First-principles data

Task: estimate the PBEsol result for PtCo₂Mo (I4/mmm, no. 139) (in the MoCo₂Ni lattice).
Answer: net magnetic moment 0.15 μB/atom

Q: What does r2SCAN give for Sr₂GeO₂Te₂ (C2/m, no. 12)?
A: The formation energy is -1.82 eV/atom.

Task: estimate the PBEsol result for ZnHg3TeSe3 (Cm).
Answer: volume 28.6 Å³/atom

Q: What does rev-vdW-DF2 give for Ga₄In₄Se₇Te (P3m1, no. 156)?
A: The formation energy is -0.47 eV/atom.